Simulation summary

H18 I6 N6 Ni1 (C2/c, No. 15) by r2SCAN+U+rVV10 => closest N–H contact distance 1.02 Å, closest Ni–N contact distance 2.13 Å, closest H–I contact distance 2.80 Å, d$_{NN}$(I–I) 2.94 Å